Simulation summary

compound & case & theory & remark & thermochemical threshold energy at 0 K [eV] \\
\hline
gas-phase dissociative ionization e⁻ + RuMe(CO) → RuMe⁺ + CO + 2 e⁻ & - & PBE0-D3(BJ)//ωB97X-D3(BJ) & not checked against measurements; a ground state's spin is unsure & 9.63 \\
gas-phase dissociative electron attachment e⁻ + Zn(SMe) → Zn + SMe⁻ & - & PBE0-D3(BJ)//ωB97X-D3(BJ) & not checked against measurements & -0.68 \\
InHF + H⁺ + 2e⁻ channel in the electron ionization of gas-phase InH2F & - & B2GP-PLYP-D3(BJ)//ωB97X-D3(BJ) & not checked against measurements & 16.41 \\
gas-phase dissociative electron attachment e⁻ + GaMe2(NEt2) → GaMe(NEt2)⁻ + CH3 & - & PBE0-D3(BJ)//ωB97X-D3(BJ) & not checked against measurements & 1.99 \\
gas-phase dissociative ionization e⁻ + i-C3F7OCH3 → CH3OCFCF3 + CF3⁺ + 2 e⁻ & parent molecule: heptafluoroisopropyl methyl ether & ωB97M-V//ωB97X-D3(BJ) & - & 12.74 \\
gas-phase dissociative ionization e⁻ + dmap → (CH3)2NCH2CHCH3 + O⁺ + 2 e⁻ & parent molecule: 1-dimethylamino-2-propoxyl radical & B2GP-PLYP-D3(BJ)//ωB97X-D3(BJ) & not checked against measurements & 17.49 \\
gas-phase dissociative electron attachment e⁻ + AsH2(NMe2) → AsH2 + NMe2⁻ & - & CCSD(T)//ωB97X-D3(BJ) & not checked against measurements & 1.79 \\
gas-phase ion-pair formation e⁻ + TaCl3(OMe) → TaCl3⁻ + OCH3⁺ (rearranged) + e⁻ & - & PBE0-D3(BJ)//ωB97X-D3(BJ) & not checked against measurements; a ground state's spin is unsure & 10.37 \\
the gas-phase dissociative electron attachment e⁻ + GeMe2F → GeMe2⁻ + F & - & B2GP-PLYP-D3(BJ)//ωB97X-D3(BJ) & not checked against measurements & 3.88 \\
the gas-phase ion-pair formation e⁻ + GeOI → GeO⁺ + I⁻ + e⁻ & - & PBE0-D3(BJ)//ωB97X-D3(BJ) & not checked against measurements & 8.31 \\
the gas-phase dissociative ionization e⁻ + NEt2 → CH3CH2NCH2⁺ + CH3 + 2 e⁻ & parent molecule: diethylaminyl radical & r2SCAN-D4//ωB97X-D3(BJ) & not checked against measurements & 9.63 \\
gas-phase electron-impact dissociative ionization IrH(PF3)2 + e⁻ → PF3⁺ + IrH(PF3) + 2e⁻ & - & ωB97M-V//ωB97X-D3(BJ) & not checked against measurements & 13.35 \\